Within PET-OMat-S (machine-learned potential), ZrRuCoAl (F-43m, cubic) is found to have a shear modulus (Hill average) of 87.13 GPa, a Young's modulus (Hill average) of 224.7 GPa, an elastic constant C11 of 301.3 GPa, an elastic constant C12 of 116.2 GPa, an elastic constant C44 of 83.70 GPa and a Poisson's ratio (Hill average) of 0.289. Mg4Cu4AsP3 (I4mm) was studied in GGA-PBEsol, where its shear modulus (Hill average) equals 43.55 GPa, its Young's modulus (Hill average) equals 113.4 GPa, its highest zone-centre vibration of the computed cell equals 325.0 cm⁻¹, its energy of mixing from MgCuAs and MgCuP in the P4/nmm structure equals 4.034 meV/atom, its Poisson's ratio (Hill average) equals 0.302 and its longitudinal speed of sound in a polycrystal equals 5.686 km/s. Within PET-OMAD-S (machine-learned potential), ZrOSe (P4/nmm, tetragonal) is found to have a shear modulus (Hill average) of 75.99 GPa, a Young's modulus (Hill average) of 195.9 GPa, an elastic constant C11 of 245.6 GPa, an elastic constant C12 of 128.4 GPa, an elastic constant C13 of 112.6 GPa and an elastic constant C33 of 203.3 GPa. Sc4InGaN6 (P2/m) was studied in GGA-PBEsol, where its shear modulus (Hill average) equals 120.3 GPa, its Young's modulus (Hill average) equals 302.5 GPa, its Poisson's ratio (Hill average) equals 0.257, its longitudinal speed of sound in a polycrystal equals 8.117 km/s and its transverse speed of sound in a polycrystal equals 4.640 km/s. Within LDA, LiZrRhSi (F-43m, cubic) is found to have a shear modulus (Hill average) of 79.00 GPa, a Young's modulus (Hill average) of 204.4 GPa, an elastic constant C11 of 234.0 GPa, an elastic constant C12 of 130.8 GPa and an elastic constant C44 of 105.1 GPa. Within SevenNet-0 (machine-learned potential), BaY2O3 (C2/m, monoclinic) is found to have a shear modulus (Hill average) of 34.55 GPa, a Young's modulus (Hill average) of 92.17 GPa, a highest zone-centre vibration of the computed cell of 308.6 cm⁻¹, a Poisson's ratio (Hill average) of 0.334, a longitudinal speed of sound in a polycrystal of 4.777 km/s and a transverse speed of sound in a polycrystal of 2.385 km/s. PNO (I212121, orthorhombic) was studied in r²SCAN, where its shear modulus (Hill average) equals 60.61 GPa, its Young's modulus (Hill average) equals 134.9 GPa, its Poisson's ratio (Hill average) equals 0.113, its longitudinal speed of sound in a polycrystal equals 7.140 km/s and its transverse speed of sound in a polycrystal equals 4.716 km/s. Be2SnSiAs4 (I-4) was studied in PET-OMat-S (machine-learned potential), where its shear modulus (Hill average) equals 46.33 GPa, its Young's modulus (Hill average) equals 112.9 GPa, its elastic constant C11 equals 111.4 GPa, its elastic constant C12 equals 44.66 GPa, its elastic constant C13 equals 44.48 GPa and its elastic constant C33 equals 111.4 GPa.